Computed values

r2SCAN+D3(BJ) gives ordered SbGaS0.5Te0.5Se2 in No. 8 an E_form of -0.37 eV/atom. DFT-LDA predicts that Pb7Se6Te in No. 12 (remark: doubtful: it includes the strain energy of another functional's geometry) has an E_form of -0.56 eV/atom.